Calculated properties

N-type conduction in α-SrGeP2O8 was studied in r²SCAN + SOC, where its thermopower at 300 K for a doping level of 1e+18 cm⁻³ equals -440 μV/K, its thermopower at 300 K for a doping level of 1e+19 cm⁻³ equals -247 μV/K, its thermopower at 300 K for a doping level of 1e+20 cm⁻³ equals -90 μV/K and its thermopower at 300 K for a doping level of 1e+21 cm⁻³ equals -48 μV/K.
Within r²SCAN + SOC, n-type conduction in In4MgCaS8 [R3m, No. 160] is found to have a thermopower at 300 K for a doping level of 1e+18 cm⁻³ of -253 μV/K, a thermopower at 300 K for a doping level of 1e+19 cm⁻³ of -93 μV/K and a thermopower at 300 K for a doping level of 1e+20 cm⁻³ of -25 μV/K.
Within r²SCAN + SOC, holes in Sc3O3(PO4) [R3m] is found to have a thermopower at 300 K for a doping level of 1e+18 cm⁻³ of 744 μV/K, a thermopower at 300 K for a doping level of 1e+19 cm⁻³ of 545 μV/K, a thermopower at 300 K for a doping level of 1e+20 cm⁻³ of 347 μV/K and a thermopower at 300 K for a doping level of 1e+21 cm⁻³ of 156 μV/K.
Within HSE06 + SOC, p-type conduction in magnesium sulfide [R3m, No. 160] is found to have a thermopower at 300 K for a doping level of 1e+18 cm⁻³ of 613 μV/K, a thermopower at 300 K for a doping level of 1e+19 cm⁻³ of 417 μV/K, a thermopower at 300 K for a doping level of 1e+20 cm⁻³ of 235 μV/K and a thermopower at 300 K for a doping level of 1e+21 cm⁻³ of 104 μV/K.
Within HSE06 + SOC, n-type conduction in AgYSrSeS2 [Cmcm, No. 63] is found to have a thermopower at 300 K for a doping level of 1e+18 cm⁻³ of -477 μV/K, a thermopower at 300 K for a doping level of 1e+19 cm⁻³ of -282 μV/K, a thermopower at 300 K for a doping level of 1e+20 cm⁻³ of -113 μV/K and a thermopower at 300 K for a doping level of 1e+21 cm⁻³ of -31 μV/K.
Within r²SCAN + SOC, p-type conduction in Nb3HfO6 [R-3, No. 148] (remark: The undoped crystal's own electrons and holes change the coefficient by 10 μV/K or more up to 10¹⁸ per cm³ at 900 K, and the second set's often at heavier doping and lower temperature too. Those values hang on the gap, and on giving electrons and holes the same relaxation time. r2SCAN usually makes a gap too narrow. HSE06 gives these bands a gap of 2.00 eV) is found to have a thermopower at 300 K for a doping level of 1e+18 cm⁻³ of 631 μV/K, a thermopower at 300 K for a doping level of 1e+19 cm⁻³ of 434 μV/K, a thermopower at 300 K for a doping level of 1e+20 cm⁻³ of 240 μV/K and a thermopower at 300 K for a doping level of 1e+21 cm⁻³ of 77 μV/K.
Within r²SCAN + SOC, electrons in Sr2ZnAs2 [Cmc21] (remark: The undoped crystal's own electrons and holes change the coefficient by 10 μV/K or more up to 10¹⁸ per cm³ at 900 K, and the second set's often at heavier doping and lower temperature too. Those values hang on the gap, and on giving electrons and holes the same relaxation time. r2SCAN usually makes a gap too narrow. HSE06 gives these bands a gap of 1.12 eV) is found to have a thermopower at 300 K for a doping level of 1e+18 cm⁻³ of -259 μV/K, a thermopower at 300 K for a doping level of 1e+19 cm⁻³ of -102 μV/K and a thermopower at 300 K for a doping level of 1e+20 cm⁻³ of -63 μV/K.
Holes in BaAs2O6 [C2/c] was studied in HSE06 + SOC, where its thermopower at 300 K for a doping level of 1e+18 cm⁻³ equals 661 μV/K, its thermopower at 300 K for a doping level of 1e+19 cm⁻³ equals 463 μV/K, its thermopower at 300 K for a doping level of 1e+20 cm⁻³ equals 265 μV/K and its thermopower at 300 K for a doping level of 1e+21 cm⁻³ equals 83 μV/K.
Within r²SCAN + SOC, p-type conduction in Ti2GeO6 [P42/mnm, No. 136] is found to have a thermopower at 300 K for a doping level of 1e+18 cm⁻³ of 570 μV/K, a thermopower at 300 K for a doping level of 1e+19 cm⁻³ of 372 μV/K, a thermopower at 300 K for a doping level of 1e+20 cm⁻³ of 184 μV/K and a thermopower at 300 K for a doping level of 1e+21 cm⁻³ of 52 μV/K.
Within r²SCAN + SOC, p-type conduction in Wadsley–Roth Nb9O25P [I-4, No. 82] is found to have a thermopower at 300 K for a doping level of 1e+18 cm⁻³ of 648 μV/K, a thermopower at 300 K for a doping level of 1e+19 cm⁻³ of 450 μV/K, a thermopower at 300 K for a doping level of 1e+20 cm⁻³ of 256 μV/K and a thermopower at 300 K for a doping level of 1e+21 cm⁻³ of 82 μV/K.
Within HSE06 + SOC, p-type conduction in SnGaAgTe4 [I-4, No. 82] is found to have a thermopower at 300 K for a doping level of 1e+18 cm⁻³ of 324 μV/K, a thermopower at 300 K for a doping level of 1e+19 cm⁻³ of 158 μV/K, a thermopower at 300 K for a doping level of 1e+20 cm⁻³ of 83 μV/K and a thermopower at 300 K for a doping level of 1e+21 cm⁻³ of 40 μV/K.
P-type conduction in SrRbCl3 [Pnma, No. 62] was studied in HSE06 + SOC (remark: The holes are so heavy that they may hop rather than move in bands, which the calculation assumes), where its thermopower at 300 K for a doping level of 1e+18 cm⁻³ equals 704 μV/K, its thermopower at 300 K for a doping level of 1e+19 cm⁻³ equals 506 μV/K, its thermopower at 300 K for a doping level of 1e+20 cm⁻³ equals 312 μV/K and its thermopower at 300 K for a doping level of 1e+21 cm⁻³ equals 144 μV/K.
Within HSE06 + SOC, n-type conduction in Nb2Sr4O9 [P63/m, No. 176] is found to have a thermopower at 300 K for a doping level of 1e+18 cm⁻³ of -582 μV/K, a thermopower at 300 K for a doping level of 1e+19 cm⁻³ of -385 μV/K, a thermopower at 300 K for a doping level of 1e+20 cm⁻³ of -203 μV/K and a thermopower at 300 K for a doping level of 1e+21 cm⁻³ of -92 μV/K.
Within r²SCAN + SOC, electrons in B8O [Cm] is found to have a thermopower at 300 K for a doping level of 1e+18 cm⁻³ of -582 μV/K, a thermopower at 300 K for a doping level of 1e+19 cm⁻³ of -385 μV/K, a thermopower at 300 K for a doping level of 1e+20 cm⁻³ of -200 μV/K and a thermopower at 300 K for a doping level of 1e+21 cm⁻³ of -70 μV/K.
Within r²SCAN + SOC, n-type conduction in Ag5LaF8 [I-4m2, No. 119] is found to have a thermopower at 300 K for a doping level of 1e+18 cm⁻³ of -420 μV/K, a thermopower at 300 K for a doping level of 1e+19 cm⁻³ of -227 μV/K and a thermopower at 300 K for a doping level of 1e+20 cm⁻³ of -76 μV/K.
P-type conduction in BeGeSb2 [I-42d, No. 122] was studied in r²SCAN + SOC (remark: The undoped crystal's own electrons and holes change the coefficient by 10 μV/K or more up to 10¹⁹ per cm³ at 300 K, up to 10¹⁹ at 600 K and up to 10²⁰ at 900 K, and the second set's often at heavier doping and lower temperature too. Those values hang on the gap, and on giving electrons and holes the same relaxation time. r2SCAN usually makes a gap too narrow. HSE06 gives these bands a gap of 0.36 eV), where its thermopower at 300 K for a doping level of 1e+18 cm⁻³ equals 50 μV/K, its thermopower at 300 K for a doping level of 1e+19 cm⁻³ equals 150 μV/K and its thermopower at 300 K for a doping level of 1e+20 cm⁻³ equals 65 μV/K.
Within HSE06 + SOC, holes in Ba3Ga2N4 [Pnna] is found to have a thermopower at 300 K for a doping level of 1e+18 cm⁻³ of 677 μV/K, a thermopower at 300 K for a doping level of 1e+19 cm⁻³ of 479 μV/K, a thermopower at 300 K for a doping level of 1e+20 cm⁻³ of 284 μV/K and a thermopower at 300 K for a doping level of 1e+21 cm⁻³ of 108 μV/K.
N-type conduction in CaSnP2O8 [C2/m, No. 12] was studied in HSE06 + SOC, where its thermopower at 300 K for a doping level of 1e+18 cm⁻³ equals -441 μV/K, its thermopower at 300 K for a doping level of 1e+19 cm⁻³ equals -248 μV/K, its thermopower at 300 K for a doping level of 1e+20 cm⁻³ equals -90 μV/K and its thermopower at 300 K for a doping level of 1e+21 cm⁻³ equals -26 μV/K.
N-type conduction in CsCaN3O6 [R3, No. 146] was studied in r²SCAN + SOC (remark: The electrons are so heavy that they may hop rather than move in bands, which the calculation assumes), where its thermopower at 300 K for a doping level of 1e+18 cm⁻³ equals -756 μV/K, its thermopower at 300 K for a doping level of 1e+19 cm⁻³ equals -558 μV/K, its thermopower at 300 K for a doping level of 1e+20 cm⁻³ equals -360 μV/K and its thermopower at 300 K for a doping level of 1e+21 cm⁻³ equals -169 μV/K.
Electrons in Cu2TiS3 [C2/m] was studied in r²SCAN + SOC (remark: The undoped crystal's own electrons and holes change the coefficient by 10 μV/K or more up to 10¹⁹ per cm³ at 600 K and up to 10²⁰ at 900 K, and the second set's often at heavier doping and lower temperature too. Those values, of which some even have their sign reversed, hang on the gap, and on giving electrons and holes the same relaxation time. r2SCAN usually makes a gap too narrow. HSE06 gives these bands a gap of 1.03 eV), where its thermopower at 300 K for a doping level of 1e+18 cm⁻³ equals -598 μV/K, its thermopower at 300 K for a doping level of 1e+19 cm⁻³ equals -403 μV/K, its thermopower at 300 K for a doping level of 1e+20 cm⁻³ equals -208 μV/K and its thermopower at 300 K for a doping level of 1e+21 cm⁻³ equals -38 μV/K.
Within HSE06 + SOC, n-type conduction in Sn2InBi3Se8 [C2/m, No. 12] is found to have a thermopower at 300 K for a doping level of 1e+18 cm⁻³ of -167 μV/K, a thermopower at 300 K for a doping level of 1e+19 cm⁻³ of -135 μV/K and a thermopower at 300 K for a doping level of 1e+20 cm⁻³ of -25 μV/K.
Within HSE06 + SOC, n-type conduction in NbLi7O6 [R3, No. 146] is found to have a thermopower at 300 K for a doping level of 1e+18 cm⁻³ of -772 μV/K, a thermopower at 300 K for a doping level of 1e+19 cm⁻³ of -574 μV/K, a thermopower at 300 K for a doping level of 1e+20 cm⁻³ of -376 μV/K and a thermopower at 300 K for a doping level of 1e+21 cm⁻³ of -188 μV/K.
Within HSE06 + SOC, n-type conduction in argyrodite Li6O5PCl is found to have a thermopower at 300 K for a doping level of 1e+18 cm⁻³ of -422 μV/K, a thermopower at 300 K for a doping level of 1e+19 cm⁻³ of -230 μV/K and a thermopower at 300 K for a doping level of 1e+20 cm⁻³ of -78 μV/K.
N-type conduction in thallium pentaphosphide [Pmc21, No. 26] was studied in HSE06 + SOC, where its thermopower at 300 K for a doping level of 1e+18 cm⁻³ equals -489 μV/K, its thermopower at 300 K for a doping level of 1e+19 cm⁻³ equals -302 μV/K, its thermopower at 300 K for a doping level of 1e+20 cm⁻³ equals -154 μV/K and its thermopower at 300 K for a doping level of 1e+21 cm⁻³ equals -49 μV/K.